DFT results

MS2 predicts that CuAgAl2S3Te (P1) (remark: doubtful: it includes the strain energy of another functional's geometry) has an energy of mixing ΔE_mix (reference states: Cu2Al2S3Te and Ag2Al2S3Te, both in space group C2) of 11.21 meV/atom.